substitutional C at the O site in orthorhombic Hf0.5Zr0.5O2 between TiN(111) electrodes with an excess of 5.6 O per nm², in orthorhombic Hf0.5Zr0.5O2, 6.7 Å from the outermost electrode plane at interface 1, site coordinated by 2 Hf and 1 Zr, 6.3×10¹³ cm⁻² by LAK (remark: one site in one model) => Bader electron transfer from the defect to the electrode -0.81, Bader effective charge of the C atom (negative = electrons gained) -1.88 e
Cl_O in a-Al2O3 between ruthenium electrodes with (0001) surfaces, 2.0 Å from the outermost atomic plane of the electrode at interface 1, coordinated by 2 Al and 1 Ru, 10.5×10¹³ cm⁻² by hybrid DFT (HSE06) (remark: one site in one model; the defect moves or rebonds away from this site; run without spin) => Bader electron transfer from the defect to the electrode 0.70, Bader effective charge of the Cl atom (negative = electrons gained) -0.53 e
nitrogen on oxygen's site in a stack of monoclinic HfO2(010) sandwiched between TiN(001) electrodes, 2.1 Å from the outermost atomic plane of the electrode at interface 1, coordinated by 3 Hf and 1 Ti, 9.4×10¹³ cm⁻² by LAK (remark: one site in one model; includes another atom's leaving its site) => Bader electron transfer from the defect to the electrode -0.39, Bader effective charge of the N atom (negative = electrons gained) -1.62 e
O vacancy in a stack of orthorhombic Hf0.5Zr0.5O2 between W(001) electrodes, in orthorhombic Hf0.5Zr0.5O2, 4.0 Å from the outermost electrode plane at interface 2, site coordinated by 1 Hf and 2 Zr, 7.5×10¹³ cm⁻² by LAK (remark: one site in one model; unstable Bader basins) => Bader electron transfer from the defect to the electrode -0.01
substitutional Al_Hf in a W(110)/m-HfO2(010)/W(110) stack with 5.6 excess O atoms per nm², in the m-HfO2 dielectric, 3.0 Å from the terminating plane of the electrode at interface 1, first shell of 6 O, density per area 9.4×10¹³ cm⁻² by DFT (PBEsol) (remark: one site in one model) => Bader electron transfer from the defect to the electrode -0.38, Bader effective charge of the Al atom (negative = electrons gained) 2.54 e
substitutional H at the O site in an amorphous Al2O3 stack between TiN(001) electrodes with 5.2 extra O/nm², 1.8 Å from the outermost atomic plane of the electrode at interface 1, coordinated by 2 Al and 1 Ti, 8.6×10¹³ cm⁻² by LAK (remark: one site in one model) => Bader electron transfer from the defect to the electrode 0.42, Bader effective charge of the H atom (negative = electrons gained) -0.76 e
interstitial N in a heterostructure of monoclinic HfO2(010) between Pt(111) electrodes, d = 1.2 Å from the electrode's outermost plane, interface 1, 9.4×10¹³ cm^-2 by DFT (r2SCAN) (remark: one site in one model) => Bader electron transfer from the defect to the electrode -0.89, nearest-neighbor distance of the N atom, to Pt 2.03 Å, Bader effective charge of the N atom (negative = electrons gained) -1.04 e
interstitial O in a stack of amorphous Al2O3 between TaN(001) electrodes, 1.8 Å from the electrode's outer plane at interface 2, 8.0×10¹³ per cm² by hybrid DFT (HSE06) (remark: one site in one model) => Bader electron transfer from the defect to the electrode -0.45, Bader effective charge of the O atom (negative = electrons gained) -1.62 e
interstitial F in a stack of amorphous SiO2 between Mo(110) electrodes with 1.8 more O per nm², 1.7 Å from the electrode's outer plane at interface 1, 8.9×10¹³ per cm² by LAK (remark: one site in one model) => Bader electron transfer from the defect to the electrode -0.70, Bader effective charge of the F atom (negative = electrons gained) -0.75 e
extra N atom at an interstitial site in an amorphous SiO2 stack between TiN(001) electrodes, O-enriched by 1.7 per nm², d = 2.0 Å from the electrode's outermost plane, interface 1, 8.6×10¹³ cm^-2 by DFT (r2SCAN) (remark: one site in one model) => Bader electron transfer from the defect to the electrode -1.56, nearest-neighbor distance of the N atom, to Si 1.67 Å, Bader effective charge of the N atom (negative = electrons gained) -1.66 e
oxygen vacancy in a TiN(001)/a-Ta2O5/TiN(001) electrode stack, distance to the outermost electrode plane 7.4 Å, interface 1, in am-Ta2O5, coordination 2 Ta, sheet density 8.6×10¹³ cm⁻² by LAK (remark: one site in one model) => Bader electron transfer from the defect to the electrode 0.01
N interstitial in an Mo(110)/amorphous Al2O3/Mo(110) stack, d = 1.3 Å from the electrode's outermost plane, interface 1, 8.9×10¹³ cm^-2 by DFT (PBEsol) (remark: one site in one model) => Bader electron transfer from the defect to the electrode -0.91, Bader effective charge of the N atom (negative = electrons gained) -1.88 e
F in place of O in a stack of (001) monoclinic HfO2 between (001) TaC electrodes, 2.1 Å from the outermost atomic plane of the electrode at interface 1, coordinated by 2 Hf and 1 Ta, 7.5×10¹³ cm⁻² by hybrid DFT (HSE06) (remark: one site in one model; only metastable here) => Bader electron transfer from the defect to the electrode 0.33, Bader effective charge of the F atom (negative = electrons gained) -0.84 e
an O vacancy in a stack of amorphous ZrO2 between TiN(001) electrodes with 5.2 more O per nm², 4.1 Å from the electrode's outer plane at interface 1, in the amorphous ZrO2, at a site bonded to 3 Zr, 8.6×10¹³ per cm² by LAK (remark: one site in one model; only metastable here) => Bader electron transfer from the defect to the electrode 0.71
substitutional C at the O site in an amorphous SiO2 stack between TaN(001) electrodes with 4.0 extra O/nm², 2.3 Å from the outermost atomic plane of the electrode at interface 1, coordinated by 1 Si and 1 Ta, 8.0×10¹³ cm⁻² by DFT (r2SCAN) (remark: one site in one model) => Bader electron transfer from the defect to the electrode -0.22, nearest-neighbor distance of the C atom, to Si 1.78 Å, Bader effective charge of the C atom (negative = electrons gained) -1.70 e
substitutional Ti at the Si site in an amorphous SiO2 stack between Ru(0001) electrodes with 1.1 extra O/nm², site 2.6 Å from the electrode's outer plane (interface 1), 4 O neighbours, 10.5×10¹³ /cm² by DFT (r2SCAN) (remark: one site in one model) => Bader electron transfer from the defect to the electrode 0.01, nearest-neighbor distance of the Ti atom, to O 1.77 Å, Bader effective charge of the Ti atom (negative = electrons gained) 2.24 e
interstitial F in a stack of monoclinic HfO2(001) between Ti3AlC(001) electrodes, 7.6 Å from the electrode's outer plane at interface 1, in the monoclinic HfO2, 7.5×10¹³ per cm² by hybrid DFT (HSE06) (remark: one site in one model; the defect moves or rebonds away from this site; run without spin) => Bader electron transfer from the defect to the electrode -0.29, nearest-neighbor distance of the F atom, to Hf 2.13 Å, Bader effective charge of the F atom (negative = electrons gained) -0.81 e
interstitial H in a stack of amorphous Al2O3 between W(110) electrodes with 6.2 more O per nm², 8.6 Å from the electrode's outer plane at interface 1, in the amorphous Al2O3, 8.8×10¹³ per cm² by LAK (remark: one site in one model; unstable Bader basins) => Bader electron transfer from the defect to the electrode -0.50, Bader effective charge of the H atom (negative = electrons gained) -0.78 e
H_O in the Mo(110)/m-HfO2(010)/Mo(110) stack, 1.8 Å from the outermost atomic plane of the electrode at interface 1, coordinated by 2 Hf and 2 Mo, 9.4×10¹³ cm⁻² by LAK (remark: one site in one model; the defect moves or rebonds away from this site) => Bader electron transfer from the defect to the electrode 0.51, Bader effective charge of the H atom (negative = electrons gained) -0.66 e
interstitial F in a stack of amorphous HfO2 and amorphous SiO2 between TiN(001) electrodes with 1.7 more O per nm², 1.8 Å from the electrode's outer plane at interface 1 (with the amorphous HfO2), 8.6×10¹³ per cm² by hybrid DFT (HSE06) (remark: one site in one model) => Bader electron transfer from the defect to the electrode -0.58, Bader effective charge of the F atom (negative = electrons gained) -0.80 e
H_O in a-HfO2 between ruthenium electrodes with (0001) surfaces, 1.0 Å from the outermost atomic plane of the electrode at interface 1, coordinated by 3 Hf and 1 Ru, 10.5×10¹³ cm⁻² by LAK (remark: one site in one model; the defect moves or rebonds away from this site) => Bader electron transfer from the defect to the electrode 0.62, Bader effective charge of the H atom (negative = electrons gained) -0.43 e